When CaLa2Se4 in P2/m, No. 10 is calculated with r2SCAN+rVV10, the hole mass (at 15° from [101]) is 0.86 m_e, the hole mass (along b) is 1.9 m_e and the hole mass (at 13° from [10−1]) is 3.2 m_e. When Rb2SrPaTe4 in P2/m, No. 10 is calculated with HSE06 hybrid DFT, the computed band gap is 2.08 eV. When LaAu2GaAl in P4/nmm, No. 129 is calculated with r2SCAN meta-GGA, the resistivity times mean free path along worst axis is 24.8 ×10⁻¹⁶ Ω m². We ran r2SCAN meta-GGA on Ag6HfF12 in R-3, No. 148 and found that its log moment slope with log volume is 0.02 and its hydrostatic bulk modulus is 60.3 GPa. When CaAgSn in P-6m2, No. 187 is calculated with r2SCAN meta-GGA, the nearest neighbours (Ag–Sn) is 2.78 Å, the nearest neighbours (Ca–Ag) is 3.19 Å and the nearest neighbours (Ca–Sn) is 3.20 Å. When Mg3IrPd2Ga3 in P-62m, No. 189 is calculated with r2SCAN meta-GGA, the states at Fermi level with spin-orbit coupling is 0.32 per eV per atom. When Rb2PuSe3 in C2/m, No. 12 is calculated with r2SCAN+rVV10, the mean Bader basin volume (Rb) is 28.7 Å³, the mean Bader basin volume (Pu) is 20.8 Å³ and the mean Bader basin volume (Se) is 39.7 Å³. We ran r2SCAN meta-GGA on KS2O3 (potassium tetrathionate) in Cc, No. 9 and found that its electrons per atom (filled shells, K 3p) is 6.0, its band centre from the valence band top (filled shells, K 3p) is -11.60 eV, its electrons per atom (filled shells, S 3p) is 2.7, its band centre from the valence band top (filled shells, S 3p) is -3.47 eV, its electrons per atom (filled shells, O 2p) is 4.9 and its band centre from the valence band top (filled shells, O 2p) is -3.27 eV. We ran r2SCAN meta-GGA on V6Ru5Rh in C2/m, No. 12 and found that its states at the Fermi level per eV per atom of its element (V 3d) is 0.74, its states at the Fermi level per eV per atom of its element (Ru 4d) is 0.22 and its states at the Fermi level per eV per atom of its element (Rh 4d) is 0.53. When TaNi2Te3 in P21/m, No. 11 is calculated with r2SCAN+rVV10, the states at the Fermi level per eV per atom of its element (Ni 3d) is 0.50, the states at the Fermi level per eV per atom of its element (Ta 5d) is 0.41, the states at the Fermi level per eV per atom of its element (Te 5s) is 0.006 and the states at the Fermi level per eV per atom of its element (Te 5p) is 0.24. When GdNi2O4 in Fd-3m, No. 227 is calculated with r2SCAN+U, the mean Bader charge (Gd) is 2.04 e, the mean Bader charge (Ni) is 1.38 e and the mean Bader charge (O) is -1.20 e. We ran r2SCAN+U on Ac4CuO7 in C2/m, No. 12 and found that its sizes of spin moments (with spin-orbit coupling, Cu) is 0.52 μB. We ran r2SCAN+rVV10 on Sc4C2F3 in P-3m1, No. 164 and found that its elastic constant (C11) is 252 GPa, its elastic constant (C12) is 62.7 GPa, its elastic constant (C13) is 26.3 GPa, its elastic constant (C33) is 72.9 GPa, its elastic constant (C44) is 19.7 GPa and its elastic constant (C14) is -7.0 GPa. When La2Ni3RuP4 in P-4m2, No. 115 is calculated with r2SCAN meta-GGA, the net moment is 0.06 μB per atom. When Ruddlesden-Popper Sr3Fe2O6 is calculated with r2SCAN+U, the shear modulus is 60.2 GPa, the Young's modulus is 155 GPa, the Poisson ratio is 0.29, the density is 5.14 g/cm³, the hydrostatic bulk modulus is 121 GPa and the universal anisotropy index is 0.89. When MnNbTe4 in P2/m is calculated with r2SCAN+rVV10, the plasma frequency is 2.49 eV, the rms Fermi velocity is 4.20 ×10⁵ m/s, the resistivity times mean free path is 35.9 ×10⁻¹⁶ Ω m², the lowest plasma frequency is 2.08 eV, the highest plasma frequency is 2.71 eV and the resistivity times mean free path along best axis is 30.8 ×10⁻¹⁶ Ω m². We ran r2SCAN meta-GGA on Ba3LaNp2O9 in Cm, No. 8 and found that its energy above hull is 34 meV/atom, its cohesive energy is 6.32 eV/atom, its density is 7.37 g/cm³ and its formation energy with spin-orbit coupling is -3.382 eV/atom. We ran r2SCAN meta-GGA on Ni4IrPt4 in I4/mmm, No. 139 and found that its states at the Fermi level is 0.90 per eV per atom. When Pb2TiO(SeO3)2ClF in P21, No. 4 is calculated with r2SCAN shifted to the HSE06 gap, the refractive index at 589 nm (at 30° from a) is 2.01, the refractive index at 589 nm (at 52° from c) is 2.10 and the refractive index at 589 nm (along b) is 2.18. We ran r2SCAN shifted to the HSE06 gap on K3GdSb2O6 in P-3m1 and found that its refractive index at 589 nm (across c) is 1.95 and its refractive index at 589 nm (along c) is 1.85. We ran r2SCAN meta-GGA on ZrCo4Sn in F-43m, No. 216 and found that its sizes of spin moments (with spin-orbit coupling, Zr) is 0.39 μB, its sizes of spin moments (with spin-orbit coupling, Co) is 1.74 μB and its net spin moment (with spin-orbit coupling) is 6.04 μB per formula unit. When BiFePaO6 in Cmm2, No. 35 is calculated with r2SCAN+U, the nearest neighbours (Fe–O) is 1.96 Å, the nearest neighbours (Bi–O) is 2.11 Å and the nearest neighbours (Pa–O) is 2.12 Å. We ran r2SCAN meta-GGA on La3Co4P4 in Immm, No. 71 and found that its electrons per atom (filled shells, La 5d) is 2.3, its electrons per atom (filled shells, La 4f) is 0.2, its band centre from the Fermi level (filled shells, La 4f) is -1.82 eV, its electrons per atom (filled shells, Co 3d) is 8.0, its band centre from the Fermi level (filled shells, Co 3d) is -1.64 eV and its electrons per atom (filled shells, P 3p) is 3.7. We ran r2SCAN meta-GGA on FeNi14Ir in Amm2, No. 38 and found that its electrons per atom (filled shells, Fe 3d) is 6.6, its band centre from the Fermi level (filled shells, Fe 3d) is -3.58 eV, its electrons per atom (filled shells, Ni 3d) is 8.8, its band centre from the Fermi level (filled shells, Ni 3d) is -2.34 eV, its electrons per atom (filled shells, Ir 5d) is 8.1 and its band centre from the Fermi level (filled shells, Ir 5d) is -3.73 eV.